Calculated properties

r2SCAN predicts that Ag2CuInSe4 [I-42m] has an energy of formation of -0.25 eV/atom.
r2SCAN+rVV10 predicts that C10H4Cl6N2 [C2/c] has an energy of formation of -0.06 eV/atom.
r2SCAN gives MnPt4Cu4 [I4/mmm] an energy of formation of -0.25 eV/atom.
r2SCAN+U predicts that Cr2Ge2O7 [C2/m] has an energy of formation of -2.01 eV/atom.
r2SCAN gives NiMo6Se8 [P1] an energy of formation of -0.57 eV/atom.
r2SCAN+U predicts that MnV3(PO4)6 [P1] has an energy of formation of -2.34 eV/atom.
r2SCAN predicts that LaIr2SnSb [P4/nmm] has an energy of formation of -0.74 eV/atom.
r2SCAN predicts that Sc3Co7Al2 [R-3m] has an energy of formation of -0.32 eV/atom.
r2SCAN gives CsCl-type TiTc an energy of formation of -0.53 eV/atom.
r2SCAN predicts that RbInSnF6 [P312] has an energy of formation of -2.68 eV/atom.
r2SCAN gives Zr12Co6Sb [Im-3] an energy of formation of -0.19 eV/atom.
Measurements on NaH2PO4·2H2O (P212121) find a formation enthalpy of -2128.4 kJ/mol for NaH2PO4(H2O)2 (298 K). r2SCAN gives NaH2PO4·2H2O [P212121] an energy of formation of -1.55 eV/atom.